First-principles data

Formula; Space group; Functional; R at λ = 450 nm [%]; R at λ = 550 nm [%]; R at λ = 633 nm [%]; R at λ = 650 nm [%]
Ca-Mg-Cu-Sn compound Ca2MgCu3Sn4; P-4m2, no. 115; DFT (r2SCAN); 47; 47; 50; 51